First-principles data

Ba3Ge4S (Pnma) by HSEsol → theoretical least direct gap 1.10 eV, theoretical band gap with spin-orbit coupling 1.01 eV, density 5.16 g/cm³, energy above competing phases 6 meV/atom
Zn2OS (Pna21) by HSEsol → theoretical least direct gap 2.87 eV, density 4.96 g/cm³, energy above competing phases 52 meV/atom
GaS (R3m) by r2SCAN → theoretical least direct gap 2.36 eV [measured: GaS (phase not stated): smallest direct gap 3.05 eV (single crystal, 77 K)]
Ca2AgO2Cl (R-3m) by HSE06 → theoretical least direct gap 4.42 eV, theoretical band gap with spin-orbit coupling 4.12 eV